Calculated properties

Q: What does ωB97X-D3(BJ) give for the post-reaction complex for the gas-phase silyl transfer IrCl3 + Si2H6 → Ir(SiH3)Cl2 + SiH3Cl (spin multiplicity 3)?
A: The net spin population on the first reactant's atoms is 1.78.

Task: estimate the r2SCAN meta-GGA result for an excess Mg atom in non-crystalline W2N (initial guess: largest voids, structure relaxed, mean across sites) (remark: not checked against measurements; a learned potential made the glass; the glass settled further at some sites).
Answer: solution energy (against bulk Mg) -0.35 eV

Task: estimate the r2SCAN+rVV10//rev-vdW-DF2 result for the reaction SiCl3F* → SiCl2F* + Cl* on Si-terminated hexagonal MoSi2(10-11) (remark: the same calculation in rev-vdW-DF2 missed its lab check).
Answer: activation barrier from the adsorbed reactant 0.91 eV and energy of the transition state relative to the gas-phase reactant 0.49 eV

Q: What does r2SCAN+rVV10 give for a top In atom (originally bonded to 6 F) carrying 1 CO on InF3(01-12) (1.17 nm^2 surface supercell)?
A: The Bader charge of the In atom is 2.22 e, the total Bader charge of the ligands is 0.07 e, the outward displacement of the In atom is 0.12 Å, the length of the In atom's shortest bond to the surface is 2.09 Å and the number of the In atom's remaining bonds to the surface is 6.

Q: What does B2GP-PLYP-D3(BJ)//ωB97X-D3(BJ) give for gaseous TiH2 (name: titanium dihydride) (remark: not checked against measurements; a ground state's spin is unsure)?
A: The adiabatic electron affinity is 0.51 eV.

Task: estimate the r2SCAN + SOC + Boltzmann transport with a constant relaxation time result for YAuSn [P63mc] (r2SCAN structure) (remark: the same calculation in r2SCAN missed its lab check on Hall coefficients for a constant mean free path; the mean Hall coefficient's sign depends on the scattering that is assumed).
Answer: ordinary weak-field Hall coefficient at 295 K (negative if electron-like) (field along a) 138 ×10⁻¹⁰ m³/C, ordinary weak-field Hall coefficient at 295 K (negative if electron-like) (field along c) 210 ×10⁻¹⁰ m³/C and ordinary weak-field Hall coefficient at 295 K (negative if electron-like) (averaged over directions) 162 ×10⁻¹⁰ m³/C

Q: What does transition-state theory on r2SCAN+rVV10 give for MoOCl4 adsorbed on a full inhibitor layer of ethanol (bound by EtOH → C2H5O* + ½ H2; 6.7 per nm²) on clean TiN(100) (simulation cell cross-section 1.78 nm²) (remark: not checked against measurements; each molecule is taken to wait as the bound ion; the adsorbed precursor is ionized, so this holds only at about one per cell; with estimated vibrations)?
A: The Arrhenius activation energy of molecular desorption (400 °C) is 1.63 eV, the log10 of the prefactor of molecular desorption in s⁻¹ (400 °C) is 16.6, the log10 of the rate constant of molecular desorption in s⁻¹ (250 °C) is 0.8, the log10 of the rate constant of molecular desorption in s⁻¹ (400 °C) is 4.4 and the log10 of the rate constant of molecular desorption in s⁻¹ (550 °C) is 6.6.

Task: estimate the rev-vdW-DF2 result for SiF3 adsorbed on the (111) facet of NiSi2 with Si as the terminating layer.
Answer: shortest bond from adsorbate Si to surface Si 2.33 Å and F-Si bond length within the adsorbate 1.60 Å

Task: estimate the r2SCAN+rVV10 result for a free-standing (010) slab of nonpolar orthorhombic (Pbcn) Hf0.5Zr0.5O2 with 5 cation layers (clean slab, Hf and Zr on alternating planes, indexed to a 4.9 × 5.7 × 5.2 Å bulk cell) (remark: not checked against measurements; the k-mesh can miss a band edge).
Answer: ionisation energy (face with the higher vacuum level) 7.25 eV, ionisation energy (face with the lower vacuum level) 7.02 eV, electron affinity (face with the higher vacuum level) 3.03 eV, electron affinity (face with the lower vacuum level) 2.80 eV and calculated band gap (counting any surface states) 4.23 eV

Q: What does PBEsol (partly with r2SCAN force constants) + T-matrix and Boltzmann transport give for a phosphorus-on-indium substitution (P_In) in wurtzite indium mononitride [P63mc, #186] (+2 charge state, 1 × 10²⁰ defects per cm³, excluding scattering by free carriers, isotropic average) (remark: the same calculation in r2SCAN missed its lab check on dopants that give free carriers; the host's gap nearly or wholly closes in this functional)?
A: The lattice thermal conductivity at 300 K (with only the defect's mass change) is 69.7 W/(m K).

Q: What does B2GP-PLYP-D3(BJ)//ωB97X-D3(BJ) give for the gas-phase electron-impact dissociative ionization e + ZrF4(CO) → ZrF3(CO)⁺ + F + 2e (remark: not checked against measurements)?
A: The thermochemical threshold energy at 0 K is 13.60 eV.

Q: What does B2GP-PLYP-D3(BJ)//ωB97X-D3(BJ) give for the gas-phase dissociative ionization e⁻ + InBr3(NHMe2) → InBr2(NHMe2) + Br⁺ + 2 e⁻ (remark: not checked against measurements)?
A: The thermochemical threshold energy at 0 K is 15.21 eV.

Q: What does rev-vdW-DF2 give for nickel boride (Ni23B6) [Fm-3m, #225] (remark: only collinear orders in a small cell were searched)?
A: The net magnetic moment per formula unit is 1.68 μB and the largest atomic moment is 0.35 μB.

Task: estimate the r2SCAN meta-GGA result for an interstitial nitrogen atom (N_i) in cubic diamond (carbon) (lowest-energy configuration for each charge state).
Answer: relaxation volume (charge -1, Fermi level at the valence band top) 10.3 Å³, relaxation volume (charge -1, Fermi level at the conduction band bottom) 9.4 Å³, slope of the formation energy with tensile biaxial strain in the (001) plane (charge -1, Fermi level at the valence band top, minimum over orientations) -738 meV/%, slope of the formation energy with tensile biaxial strain in the (001) plane (charge -1, Fermi level at the valence band top, maximum over orientations) -72 meV/%, slope of the formation energy with tensile strain under uniaxial stress along [110] (charge -1, Fermi level at the valence band top, minimum over orientations) -364 meV/% and slope of the formation energy with tensile strain under uniaxial stress along [110] (charge -1, Fermi level at the valence band top, maximum over orientations) -13 meV/%

Q: What does ωB97M-V//ωB97X-D3(BJ) give for the gas-phase dissociation WF3(NH2) → WF3 + NH2 (remark: not checked against measurements; a ground state's spin is unsure)?
A: The bond dissociation energy at 0 K is 3.81 eV.

Task: estimate the rev-vdW-DF2 result for HN(CH3)2 adsorbed on the (10-12) facet of TaSi2 with Si as the terminating layer (remark: this method missed its lab check on binding energies).
Answer: harmonic free energy of adsorption at 10 Pa (200 °C) 0.10 eV, harmonic free energy of adsorption at 10 Pa (300 °C) 0.35 eV and harmonic free energy of adsorption at 10 Pa (400 °C) 0.59 eV